Computed values

We ran r2SCAN molecular dynamics on one impact of a neutral 50 eV Ar atom on silicon (111) terminated atop every surface silicon atom by hydrogen, with 7.8 hydrogen per nm² exchanged for fluorine (normal incidence aimed 1.72 Å from F and 1.72 Å from Si, the first 1.6 Å above the top and the second at the top, slab at 0 K) (remark: one trajectory, not a mean) and found that its closest approach of the projectile to any F atom is 1.88 Å, its closest approach of the projectile to any Si atom is 1.39 Å, its greatest recoil energy of any of the slab's Si atoms is 24.11 eV and its greatest recoil energy of any of the slab's F atoms is 2.13 eV.